Simulation summary

Ca3SnO(100)/SiO2(001) [I-42d] interface; r2SCAN+rVV10; ideal work of separation 1.53 J/m2; interface dipole -0.92 eV